With r2SCAN+U+rVV10, we obtain for the K₂Pd₂V₂OS₇ (001) surface [P2₁] a surface energy of 0.23 J/m².
With r2SCAN, we obtain for the AlNbN₂ (20-21) surface [P6₃/mmc] (remark: may be polar) a surface energy of 2.62 J/m².
With r2SCAN, we obtain for the (3-14) surface of Li3Mg2Zn7In3Se2S13 [P1] a surface energy of 0.57 J/m².
With r2SCAN, we obtain for the TiSi₂P₄ (0001) surface [R3m] a surface energy of 0.04 J/m².
Calculations on the (015) surface of Ba10Au3I17 [P21/m] with r2SCAN+rVV10 yield a surface energy of 0.37 J/m².
With r2SCAN, we obtain for the LuHf₂Pt₃Sn₂Bi (100) surface [C222₁] (remark: may be polar) a surface energy of 1.68 J/m².
With r2SCAN, we obtain for the Ge₃TeSe₂ (101) surface [Pnma] a surface energy of 0.17 J/m².
Calculations on the Mn₅O₈ (110) surface [P4₃32] with r2SCAN+U yield a surface energy of 1.01 J/m².
Calculations on the CaPt₂Sn₃ (211) surface [Pn-3m] with PBEsol yield a surface energy of 0.96 J/m².
With LDA, we obtain for the TiPt₅Si (112) surface [P4/mmm] a surface energy of 2.08 J/m².
Calculations on the HgMoO₄ (010) surface [C2/c] with r2SCAN yield a surface energy of 0.36 J/m².
With r2SCAN, we obtain for the (10-10) surface of Be6BN4 [P3m1] a surface energy of 1.48 J/m².
Calculations on the ZnIn₂SnSb₄ (103) surface [I-42m] with r2SCAN+rVV10 yield a surface energy of 0.67 J/m².
Calculations on the HfNi₂Zn₃ (21-31) surface [P6/mmm] (non-spin-polarized) with r2SCAN yield a surface energy of 1.82 J/m².
With r2SCAN, we obtain for the o-Zr₃N₄ (302) surface (remark: may be polar) a surface energy of 1.86 J/m².
With r2SCAN, we obtain for the (110) surface of CuTaN2 [Pna21] a surface energy of 1.24 J/m².
Calculations on the LuHf₂ON₃ (023) surface [Cmcm] with r2SCAN yield a surface energy of 1.71 J/m².
With r2SCAN, we obtain for the (101) surface of Ta2Ir2GaAs [I-42d] (remark: may be polar) a surface energy of 2.50 J/m².
With r2SCAN, we obtain for the HfTa₂Co₂CuInSn₂ (121) surface [Imm2] (non-spin-polarized) (remark: may be polar) a surface energy of 2.16 J/m².
Calculations on the bcc Cr (321) surface with r2SCAN yield a surface energy of 2.95 J/m². Measurements on Cr (Im-3m) find a mean surface energy of 2.3 J/m² (solid at melting point).
Calculations on the (10-11) surface of Cu15O8 [R-3m] with r2SCAN yield a surface energy of 0.69 J/m².
Calculations on the Cs₂SnGeBr₆ (10-17) surface [R3] with r2SCAN+rVV10 yield a surface energy of 0.25 J/m².
Calculations on the (041) surface of CuHgZnBeAlTe5 [C2] with r2SCAN+rVV10 yield a surface energy of 0.49 J/m².
With r2SCAN, we obtain for the LaPt₄Hg (311) surface [F-43m] a surface energy of 1.49 J/m².
Calculations on the DyAl₃C₃ (001) surface [Pbca] with r2SCAN+rVV10 yield a surface energy of 2.34 J/m².
Calculations on the RbYSeS (11-20) surface [R3m] with r2SCAN+rVV10 yield a surface energy of 0.75 J/m².
Calculations on the L21 MgNi₂Sb (110) surface (non-spin-polarized) with r2SCAN yield a surface energy of 0.85 J/m².
Calculations on the NdVO₃ (111) surface [Pnma] with r2SCAN (remark: may be polar) yield a surface energy of 1.61 J/m².
Calculations on the (510) surface of Cd2Be3Se4S [Cmc21] with r2SCAN+rVV10 yield a surface energy of 0.54 J/m².
Calculations on the Y₂Pd (001) surface [Pnma] with PBEsol yield a surface energy of 1.12 J/m².
With r2SCAN, we obtain for the Nb₃Ru (201) surface [P4/mmm] a surface energy of 2.69 J/m².
Calculations on the Cu₃Ga₂W₂O₁₂ (111) surface [Pn-3] with r2SCAN+U yield a surface energy of 1.37 J/m².